{"formula": "GaSb", "case": "slab model of the (110) surface, ≈13 Å thick, Sb → As substitution at the outermost Sb sites", "xc": "PBE", "electron affinity [eV]": 4.2}
{"formula": "(11-20) rhombohedral ordered InP0.5As0.5 surface", "sg": "No. 160", "case": "8.6 Å thick film", "xc": "r²SCAN+D3(BJ)", "calculated electronic band gap [eV]": 1.3}